We ran r2SCAN+rVV10 on monoclinic K2Sb4S7 in C2/c and found that its K-projected ⟨ωph⟩ is 110 cm^-1, its Sb-projected ⟨ωph⟩ is 112 cm^-1 and its S-projected ⟨ωph⟩ is 213 cm^-1.

We ran r2SCAN on tetragonal Ca2GeB2O7 in P-421m and found that its Ca-projected ⟨ωph⟩ is 231 cm^-1, its Ge-projected ⟨ωph⟩ is 306 cm^-1, its B-projected ⟨ωph⟩ is 785 cm^-1 and its O-projected ⟨ωph⟩ is 516 cm^-1.

When Li2Ag2TiS4 in I-42m is calculated with r2SCAN, the Li-projected ⟨ωph⟩ is 269 cm^-1, the Ag-projected ⟨ωph⟩ is 79 cm^-1, the Ti-projected ⟨ωph⟩ is 289 cm^-1 and the S-projected ⟨ωph⟩ is 237 cm^-1.

When Cu2InAlS4 in I-4 is calculated with r2SCAN, the Cu-projected ⟨ωph⟩ is 110 cm^-1, the In-projected ⟨ωph⟩ is 125 cm^-1, the Al-projected ⟨ωph⟩ is 324 cm^-1 and the S-projected ⟨ωph⟩ is 273 cm^-1.

When HP2-silicon disulfide in P21/c is calculated with r2SCAN, the Si-projected ⟨ωph⟩ is 390 cm^-1 and the S-projected ⟨ωph⟩ is 263 cm^-1.

We ran r2SCAN on Cs2CO3 in P21/c and found that its Cs-projected ⟨ωph⟩ is 63 cm^-1, its C-projected ⟨ωph⟩ is 972 cm^-1 and its O-projected ⟨ωph⟩ is 436 cm^-1.

When cubic Al13Cr4Si4 in F-43m is calculated with r2SCAN, the Cr-projected ⟨ωph⟩ is 286 cm^-1, the Al-projected ⟨ωph⟩ is 247 cm^-1 and the Si-projected ⟨ωph⟩ is 328 cm^-1.

When alpha-technetium trichloride is calculated with r2SCAN+rVV10, the Tc-projected ⟨ωph⟩ is 215 cm^-1 and the Cl-projected ⟨ωph⟩ is 208 cm^-1.

When La3CuO2S3 in Pnma is calculated with r2SCAN, the La-projected ⟨ωph⟩ is 126 cm^-1, the Cu-projected ⟨ωph⟩ is 118 cm^-1, the O-projected ⟨ωph⟩ is 363 cm^-1 and the S-projected ⟨ωph⟩ is 219 cm^-1.

When half-Heusler YPdSb in F-43m is calculated with r2SCAN, the average phonon wavenumber is 131 cm^-1, the Debye temperature from the first moment of the phonon density of states is 252 K, the max. phononic bandgap width is 15 cm^-1, the ZPVE is 24.4 meV per atom and the specific heat at constant volume at 298 K is 0.228 kJ/(kg K).

When triclinic Ag2SrSiSe3S in P1 is calculated with r2SCAN+rVV10, the Ag-projected ⟨ωph⟩ is 75 cm^-1, the Sr-projected ⟨ωph⟩ is 87 cm^-1, the Si-projected ⟨ωph⟩ is 371 cm^-1, the Se-projected ⟨ωph⟩ is 141 cm^-1 and the S-projected ⟨ωph⟩ is 232 cm^-1.

We ran r2SCAN+U on trigonal CrTmTeO6 in P-31c and found that its Tm-projected ⟨ωph⟩ is 126 cm^-1, its Cr-projected ⟨ωph⟩ is 334 cm^-1, its Te-projected ⟨ωph⟩ is 264 cm^-1 and its O-projected ⟨ωph⟩ is 477 cm^-1.

When monoclinic C2H12ClNNa2O8P2 in P21/m is calculated with r2SCAN+rVV10, the Na-projected ⟨ωph⟩ is 194 cm^-1, the C-projected ⟨ωph⟩ is 802 cm^-1, the P-projected ⟨ωph⟩ is 612 cm^-1, the O-projected ⟨ωph⟩ is 460 cm^-1, the N-projected ⟨ωph⟩ is 731 cm^-1 and the H-projected ⟨ωph⟩ is 1667 cm^-1.

We ran r2SCAN+rVV10 on monoclinic Ag2BaSiSe2S2 in C2 and found that its Ag-projected ⟨ωph⟩ is 71 cm^-1, its Ba-projected ⟨ωph⟩ is 81 cm^-1, its Si-projected ⟨ωph⟩ is 376 cm^-1, its Se-projected ⟨ωph⟩ is 145 cm^-1 and its S-projected ⟨ωph⟩ is 233 cm^-1.

We ran r2SCAN+rVV10 on tetragonal Ca2Sb in I4/mmm and found that its Ca-projected ⟨ωph⟩ is 152 cm^-1 and its Sb-projected ⟨ωph⟩ is 94 cm^-1.

We ran r2SCAN on cubic ordered Mg0.25Cd0.75O in P-43m and found that its Mg-projected ⟨ωph⟩ is 341 cm^-1, its Cd-projected ⟨ωph⟩ is 120 cm^-1 and its O-projected ⟨ωph⟩ is 408 cm^-1.